| Crystal | Symmetry | System | Theory | Remark | Direction-averaged hole mass m_h (harmonic mean) [m_0] |
|---|---|---|---|---|---|
| Zn2CdGa2GeO8 | Cm | -0.5% uniaxial strain along [010] | WC | - | 2.188 |
| rhombohedral Mn2ZrTiO6 | R3, #146 | - | DFT (PBEsol) | doubtful | 3.484 |